{"compound": "FeNbO2F4", "space_group": "Pc", "method": "r²SCAN+U+rVV10", "E_f [eV/atom]": -2.9}
{"compound": "monoclinic niobium ditelluride", "method": "r²SCAN+rVV10", "E_f [eV/atom]": -0.5}
{"compound": "cadmium(II) bromide (CdBr2)", "space_group": "Pnnm", "method": "r²SCAN+rVV10", "E_f [eV/atom]": -1.0, "observed": "CdBr2 (R-3m): formation enthalpy = -75.8 kcal/mol (298 K)"}
{"compound": "HfFe4Ge2", "space_group": "P4_2/mnm", "method": "DFT (r2SCAN)", "E_f [eV/atom]": -0.2}
{"compound": "InAlO3", "space_group": "P63/mmc", "method": "hybrid DFT (HSE06)", "E_f [eV/atom]": -2.4}
{"compound": "Co3TaO6", "space_group": "R3", "method": "r²SCAN+U", "E_f [eV/atom]": -1.9}
{"compound": "YCrNbO7", "space_group": "P-1", "method": "r²SCAN+rVV10", "E_f [eV/atom]": -2.8}
{"compound": "Sc2SnTe5", "space_group": "C2/m", "method": "r²SCAN+rVV10", "E_f [eV/atom]": -0.9}
{"compound": "Li2BeO2", "space_group": "Pmma", "method": "DFT (r2SCAN)", "E_f [eV/atom]": -2.3}
{"compound": "GeTaSe4", "space_group": "Pnnm", "method": "r²SCAN+rVV10", "E_f [eV/atom]": -0.6}
{"compound": "Hf2B", "space_group": "Pmn2_1", "method": "DFT (r2SCAN)", "E_f [eV/atom]": -0.5}
{"compound": "Sr5Ca2Hf7(BO3)14", "space_group": "R-3", "method": "PBE0", "E_f [eV/atom]": -3.1}
{"compound": "FeNi2Au", "space_group": "Immm", "method": "DFT (r2SCAN)", "E_f [eV/atom]": -0.1}
{"compound": "Be2InSi2N5", "space_group": "P2_1", "method": "DFT (r2SCAN)", "E_f [eV/atom]": -1.1}
{"compound": "LuCoC", "space_group": "P2_1/c", "method": "DFT (PBEsol)", "E_f [eV/atom]": -0.3}
{"compound": "BaAl8V4O17", "space_group": "P63/mmc", "method": "r²SCAN+U", "E_f [eV/atom]": -3.0}
{"compound": "NiVTeS3", "space_group": "P3", "method": "r²SCAN+rVV10", "E_f [eV/atom]": -0.6}
{"compound": "Ca3ScPS3", "space_group": "P4/mmm", "method": "DFT (r2SCAN)", "E_f [eV/atom]": -2.2}
{"compound": "Bi2WO7", "space_group": "Cm", "method": "r²SCAN+rVV10", "E_f [eV/atom]": -1.7}
{"compound": "PtZrIrS5", "space_group": "Pm", "method": "r²SCAN+rVV10", "E_f [eV/atom]": -0.9}
{"compound": "Na2HgZrO4", "space_group": "P2/c", "method": "hybrid DFT (HSE06)", "E_f [eV/atom]": -2.0}
{"compound": "NiSnSb2S6", "space_group": "P2_1/c", "method": "r²SCAN+rVV10", "E_f [eV/atom]": -0.4}
{"compound": "Ti2NbCr3Ge3", "space_group": "Amm2", "method": "DFT (r2SCAN)", "E_f [eV/atom]": -0.4}
{"compound": "TaMo2GaB4", "space_group": "Pmmm", "method": "DFT (r2SCAN)", "E_f [eV/atom]": -0.5}
{"compound": "LaMn3AlN4", "space_group": "P42/m", "method": "hybrid DFT (HSE06)", "E_f [eV/atom]": -0.9}
{"compound": "Cu2TiO4", "space_group": "P2", "method": "DFT (r2SCAN)", "E_f [eV/atom]": -1.8}
{"compound": "Ti2SeS2", "space_group": "Cc", "method": "r²SCAN+rVV10", "E_f [eV/atom]": -1.6}
{"compound": "Fe3O5", "space_group": "P2_1/c", "method": "r²SCAN+U", "E_f [eV/atom]": -1.5}
{"compound": "BPF6", "space_group": "P1", "method": "r²SCAN+rVV10", "E_f [eV/atom]": -2.8}
{"compound": "Ca3CSe", "space_group": "Cm", "method": "DFT (r2SCAN)", "E_f [eV/atom]": -0.9}
{"compound": "Ti3V10O16", "space_group": "Pm-3n", "method": "r²SCAN+U", "E_f [eV/atom]": -2.5}
{"compound": "LiCd2GaTe4", "space_group": "I-42m", "method": "hybrid DFT (HSE06)", "E_f [eV/atom]": -0.7}